Calculated properties

[rev-vdW-DF2] reaction chd* → cyclo[CH2CHCHCHCHCH]* + H* on Rh(111) precovered with 11.9 H per nm², 1.01 nm² cell, chd: 1,3-cyclohexadiene (remark: this method missed its lab check on clean surfaces' barriers): E_TS − E_IS, with the adsorbed reactant as initial state = 0.49 eV
[harmonic transition-state theory on rev-vdW-DF2] reaction Ru(dmbd)(CO)3* → Ru(CH3C(CH2)C(CH2)CH2)(CO)3* + H* on Ru(10-15) precovered with 11.8 H per nm², 1.69 nm² cell, dmbd: 2,3-dimethylbutadiene (remark: this method missed its lab check on clean surfaces' barriers; may be too fast, as any rise to the separated fragments isn't counted): log10 of the reactive sticking coefficient at 300 °C, neglecting site blocking by the layer = 0.0
[rev-vdW-DF2] Al(CH3)2 on iPr-amd-precovered Al/Ni-terminated NiAl(110) (1.2 iPr-amd/nm²), 1.64 nm² cell, iPr-amd: N,N'-diisopropylacetamidinate (remark: this method missed its lab check on clean surfaces; the clean surface's cell may differ in width): change in adsorption energy relative to the clean surface (positive = weaker binding) = 0.05 eV
[PBEsol ΔSCF on r2SCAN geometries] rock-salt magnesium oxide, hydrogen–gallium complex (H_i–Ga_Mg), charge -2, atom: Ga with 1 H at 1.69 Å, 6 O at 2.32 to 2.46 Å and 7 Mg at 2.83 to 2.98 Å, part of the defect (remark: such values missed their lab check, which had only other elements): Ga 2p binding energy minus that of gallium substituting for magnesium in charge state +1 = -3.43 eV
[dielectric-dependent range-separated hybrid r2SCAN] Sb adatom defect on a suspended 1T-ZrS2 monolayer (remark: such values missed their lab check): (2+/+) CTL above the VBM = 1.37 eV, (2+/+) CTL below the CBM = 1.49 eV, vacuum-aligned ε(+2/+1) = -6.14 eV, (+/0) CTL above the VBM = 1.90 eV, donor ionization energy (+/0) = 0.96 eV, vacuum-aligned ε(+1/0) = -5.60 eV
[rev-vdW-DF2] adsorbed Cl atom on the Si-terminated Mo3Si(110) surface precovered with 17.0 O atoms/nm², 1.35 nm² cell (remark: the surface itself rearranges; the layer rearranges into a lower form than its reference; an adsorbed state may be short-lived; the layer has a lower arrangement that the search missed; the search may have missed a lower arrangement of the layer; may include a further rebuilding of the surface): net Bader charge of the adsorbate = -0.73 e, adsorption-induced work function change = 0.07 eV, largest harmonic frequency of the adsorbed species = 384 1/cm
[r2SCAN+rVV10] sodium- and scandium-codoped wurtzite ZnO, with 8.33% and 8.33% of cation sites occupied, respectively, stress-free, one quasi-random Zn40Na4Sc4O48 cell, lowest unconstrained path found for polarization reversal in 48 formula units: transition-state cell volume normalised by the number of cation sites = 23.05 Å^3, transition-state c/a ratio = 1.286, calculated VBM–CBM gap (at the transition state) = 1.5 eV
[r2SCAN ΔSCF on HSE06 geometries] amorphous Al2O3 on amorphous InGaZn4O7, In atom (bonded to 6 O at 2.13 to 2.31 Å; bonded to the added O; 0.7 Å into the amorphous InGaZn4O7 from the interface) at interstitial O (charge 0; 1.4 Å into the amorphous Al2O3 from the interface) in a stack (remark: atoms' shifts narrowly missed their lab check; one small model of the interface; includes a wider rearrangement of the stack; atoms move off their sites): In 3d BE shift (reference: mean peak position inside the amorphous InGaZn4O7, defect absent) = 0.40 eV
[LAK on r2SCAN geometries] amorphous 1:3:6 indium-gallium-zinc oxide, In atom (bonded to 5 O; to 6 O without the defect; 2.62 Å from the defect) at an O vacancy with one H 2.4 Å away (charge -1; as H on metal; the missing O was bonded to 2 In, 1 Ga and 1 Zn; the metals nearest to the vacant site are In at 1.7 Å, Ga at 1.9 Å, Zn at 2.3 Å, In at 2.6 Å and Zn at 3.4 Å) (remark: such values missed their lab check, which had only other elements; a learned potential made the glass; it may ionize in a larger cell; metals trap two of the electrons, and in HSE06 such forms are almost never as stable as charge +1): indium-115 quadrupolar coupling C_Q = -277 MHz
[RPBE on r2SCAN geometries] ordered In0.5Ga0.5As, arsenic recoil atom, CuAu-ordered zinc blende structure, bonded to 2 Ga and 2 In, 144-atom cell at 0 K, kicked about 3° off [111], 70° from pointing at a bonded neighbour, on a line that passes 2.2 Å from the As atom 3.3 Å ahead, one trajectory after a recoil of 9.95 eV (remark: not checked against measurements): total formation energy of the relaxed residual defects = 4.60 eV
[r2SCAN ΔSCF on HSE06 geometries] orthorhombic Hf0.5Zr0.5O2(100) on amorphous SiO2, O atom (bonded to 1 Si at 1.58 Å and 1 Hf at 2.06 Å with an angle of 98°; 5.4 Å from the defect's centre; 0.6 Å into the amorphous SiO2 from the interface) at an O vacancy with added H (charge -1; 0.3 Å into the amorphous SiO2 from the interface) in a stack (remark: atoms' shifts narrowly missed their lab check; one small model of the interface; the alloy is an ordered stand-in; atoms move off their sites): XPS binding-energy shift of O 1s from the same atom's defect-free value = -0.18 eV
[r²SCAN] In-Zn-O in the amorphous phase (In:Zn at. ratio 1:5), defect-free (remark: such values missed their lab check; a learned potential made the glass): highest average absolute ⁶⁷Zn quadrupole coupling constant C_Q of 6 quenched models = 20.7 MHz, 1σ variation of the mean ⁶⁷Zn C_Q magnitude across 6 quenched samples = 0.7 MHz
[transition-state theory with Eckart tunneling on PW6B95-D3(BJ)//ωB97X-D3(BJ)] vapor-phase ligand metathesis of NbCl5 with GeH4 giving NbHCl4 and GeH3Cl (remark: not checked against measurements): log₁₀ of the rate coefficient in cm³ molecule⁻¹ s⁻¹ at 100 °C in the high-pressure limit = -24.8, log₁₀ of the rate coefficient in cm³ molecule⁻¹ s⁻¹ at 200 °C in the high-pressure limit = -22.3, log₁₀ of the rate coefficient in cm³ molecule⁻¹ s⁻¹ at 300 °C in the high-pressure limit = -20.7, log₁₀ of the rate coefficient in cm³ molecule⁻¹ s⁻¹ at 400 °C in the high-pressure limit = -19.5
[PBE0-D3(BJ) on a saddle from the learned potential OrbMol-v2] gas-phase ligand exchange Co(Me-amd)2 + SiH2Cl2 → Co(Me-amd)Cl + SiH2ClN(C(CH3)(NCH3))(CH3), Me-amd: N,N'-dimethylacetamidinate (remark: not checked against measurements; DFT didn't confirm this saddle): transition-state electronic energy relative to the separated reactants (quartet path, step 1 of 2) = -27.1 kJ/mol
[r2SCAN+rVV10] α-cristobalite SiO2(101) with a single-silanol density of 4.9 nm⁻², band of the symmetric C-H stretch of CH3 bonded to Si (3 modes per cell) at the reacting site before the step O-SiMe3* + SiH(NMe2)3 → O-SiH(NMe2)2* + SiMe3(NMe2) (earlier: SiMe3(NMe2) binds at O-H and loses NMe2 as HNMe2), 1.6 nm² cell (remark: not checked against measurements): absolute IR intensity A per cell (E-field perpendicular to the surface) = 2.2 km/mol
[r2SCAN molecular dynamics] free monolayer of h-BN, one impact of a neutral 5 eV Cl atom, incident along the normal, on a line that passes 0.71 Å from B at the top and 0.73 Å from N at the top, slab at 0 K (remark: one trajectory, not a mean): max. Cl depth relative to the highest host atom (positive below, negative above) = -1.44 Å, distance of closest approach between the projectile and any B atom = 1.66 Å, distance of closest approach between the projectile and any N atom = 1.90 Å, largest recoil energy imparted to any one boron atom of the target = 0.62 eV, largest recoil energy imparted to any one nitrogen atom of the target = 1.59 eV
[r2SCAN ΔSCF on r2SCAN+rVV10 geometries] clean α-Al2O3(0001) surface, surface Al atom (bonded to 3 O, and to F of the adsorbate; 0.5 Å above the adsorbate-free surface's top heavy atom) beside the adsorbed product of the step WF5* → WF4* + F* (earlier: WF6 dissociates at its bond to F), coverage 0.73 per nm² (remark: its lab check passed, but had no case like this; its calibration, in a metal, may not carry over; the product may have lower forms): Al 2p3/2 core ionization energy (relative to the vacuum level of the surface with no adsorbate, calibrated using one experimental peak) = 77.64 eV
[HSE06 on r2SCAN geometries] amorphous 10:1:1 indium-gallium-zinc oxide, O atom (bonded to 4 In at 2.11 to 2.53 Å), defect-free, quenched sample 7 (remark: such values missed their lab check; a learned potential made the glass): ¹⁷O quadrupolar coupling constant C_Q = -1.10 MHz
[ωB97M-V/SMD//B3LYP-D4] Si–N bond cleavage in Si(CH3)(NH2)2-NHSiH3 (SiCN cluster model) by HF with HCl in aqueous solution, 3 further explicit waters, etchant at 1 mol/L, its parts already together, associative path (remark: this method missed its lab check; probably overstates the barrier, as another protonated group would leave first; ωB97M-V's Si-N barriers are far below those from measured etch rates): overall free-energy barrier ΔG‡ (25 °C, largest climb from the reactants or any earlier minimum) = 57.9 kJ mol⁻¹, log10 of the per-bond transition state theory rate in s⁻¹ at 25 °C with 1 M preformed etchant complex = 2.6
[r2SCAN+rVV10] ordered Mg0.5Zn0.5Se [P-4m2], phosphorus at an interstitial site (P_i), an ordered alloy (remark: the spin is unsure; a lower state may be missing; the guest may have taken a host atom's site): no. of unpaired e⁻ (charge +3) = 0.0
[r²SCAN] amorphous 1:3:2 indium-gallium-zinc oxide, H atom (of a hydroxyl; nearest O at 0.975 and 2.15 Å; its O has Ga at 1.87 Å (which has 4 O), In at 2.20 Å (5 O)) at interstitial H (charge +1; as a hydroxyl; nearest metals Ga at 2.4 Å, In at 2.6 Å, Ga at 2.7 Å, Zn at 2.9 Å and Ga at 3.2 Å) (remark: such values missed their lab check, which had only other elements; a learned potential made the glass): ²H C_Q = 0.265 MHz, η_Q = 0.06
[ωB97X-D3(BJ)] the gas-phase oxidative addition Pt(acac)2 + CH4 → PtH(acac)2(CH3), acac: acetylacetonate: S(TS) − ΣS(isolated starting reactants) at 298 K and 1 bar for step 2 of 2 on the singlet path = -110.8 J/(mol K), ZPE correction to the TS enthalpy relative to the isolated reactants (singlet surface, step 2 of 2) = -4.7 kJ mol⁻¹
[GGA-PBEsol] Fe_3 cluster on monolayer MoSe2, unreacted with the surface (remark: the same calculation in r2SCAN+rVV10 missed its lab check; rests on an intact structure that is metastable against reacting with the surface; the flat form isn't level): energy difference between heaped or upright and flat-lying structures (former minus latter) = -0.06 eV
[r2SCAN molecular dynamics] initially bare Ge(100), with buckled dimers (p(2×2)), then modified (added HF: 0.8 per nm²), recoil ejection of F from the surface, kick along the outward normal to the F atom, which has 1 F-Ge bond to the surface and is outermost, 1.28 nm² cell at 0 K, one trajectory after a recoil of 5.239 eV: ΔPE at 7.73 fs = 1.26 eV, ΔPE at 16.61 fs = 2.55 eV, ΔPE at 27.11 fs = 3.40 eV, ΔPE at 40.61 fs = 3.84 eV, ΔPE at 55.61 fs = 4.10 eV